First-principles data

formula  system  method  remark  75As isotropic hyperfine interaction at the main spin-bearing atom, charge state -1 [MHz]
an As dangling bond (backed by one As, one Ga and one In) with Se in place of the As near the interface of Al2O3 on As-terminated In0.5Ga0.5As(001)  1.3 Å into the In0.5Ga0.5As from interface 2, the lower As-terminated (001) face of In0.5Ga0.5As against Al2O3  HSE  one site in one model; this method missed its lab check  313.9